crystal & symmetry & system & functional & result \\
\hline
Cd2MgSSe2 & Imm2 & ε_biax = -3.6% in the (001) plane & GGA-PBE & first-shell Se bond distance (max.) 2.648 Å; (001) out-of-plane strain 4.858 % \\
BaAg2TiSe4 & I222 & -1% biaxial strain in the (001) plane & GGA-PBEsol & first-shell Se bond distance (max.) 2.527 Å; (001) out-of-plane strain 1.096 % \\
SnGeSeTe & Pmc21 & ε_biax = -1% in the (100) plane & r2SCAN+rVV10 & first-shell Se bond distance (max.) 2.788 Å; (100) out-of-plane strain 0.517 % \\
PdZrSe4 & P2/m & ε_[001] = -1.2%, uniaxial & rev-vdW-DF2 & first-shell Se bond distance (max.) 2.696 Å; mean transverse strain ε_trans 0.369 % \\